Computed values

Crystal; Space group; System; Method; Remark; Result; measured
α-titanium(III) oxide; -; (10-11) facet, 6.3-Å-thick slab; MACE-MPA-0 (machine-learned potential); -; surface energy σ 1.3 J m-2; -
Sr3P4; No. 43; (0 1 0) facet, 8.6-Å-thick slab; DFT (r2SCAN); -; conduction band minimum below the vacuum level 2.0 eV; -
Rb2CdHgF6; No. 225; -; TPSS; doubtful; directional harmonic mean hole mass ⟨1/mh*⟩⁻¹ 0.953 mₑ; -
PdIn2; I4/mmm; (010) surface, 5.5 Å film; DFT (PBEsol); -; surface energy σ 0.9 J m-2; -
Ag; R-3m; (10-11) surface, 9.8 Å film; DFT (PBEsol); -; surface energy σ 1.0 J m-2; Ag (Fm-3m): mean surface energy 1.12 J/m² (polycrystal)
bismuth indate (BiInO3); No. 155; -; DFT (PBE); -; formation enthalpy -1.3 eV atom⁻¹; -
InS; R3m; sheet, 4 layers; PBE+D3(BJ); -; energy of cleavage 0.3 J m-2; -
CaAu2Cd; No. 225; (1 1 0) facet, 4.9-Å-thick slab; DFT (r2SCAN); -; "average nearest-neighbor distance ⟨dNN⟩ 2.909 angstrom; slab thickness between the outermost nuclei 2.740 angstrom; min. internuclear distance 2.887 angstrom"; -
WMo; No. 74; -; DFT (PBEsol); -; volume per atom 16 Å³/atom; -
HgCdSeTe; No. 160; (11-20) facet, 6.8-Å-thick slab; PBE+D3; doubtful: it includes the strain energy of another functional's geometry; surface energy σ 0.4 J m-2; -
In3GaN4; No. 215; -; DFT (r2SCAN); -; "S-wave velocity of the polycrystalline material 3.111 km s⁻¹; Debye temperature from elastic constants 425.4 K"; -
Sn2GeSi; No. 156; neutral Sn_Ge center (next to 1 Ge and 3 Sn), 32-atom supercell, referenced to the pure elements; DFT (r2SCAN); -; defect formation enthalpy ΔHf 0.3 eV; -
InAlSb2; No. 156; (11-20) facet, 4.5-Å-thick slab; DFT (PBEsol); -; calculated direct gap Eg,dir 1.463 eV; -
ScGaYAlN4; No. 6; neutral V_N center (next to 2 Ga, 1 Sc and 1 Y), 32-site supercell; DFT (r2SCAN); -; "M_tot per cell 1 μ_B; largest atomic spin magnetic moment 0.069 μ_B"; -
ε-bismuth oxide; No. 56; (0 0 1) facet, 5.6-Å-thick slab; DFT (PBE); -; IP 6.5 eV; -
AgCuAl2; No. 160; -; vdW-DF; doubtful; Fermi velocity averaged over the Fermi surface 8.252 10⁵ m/s; -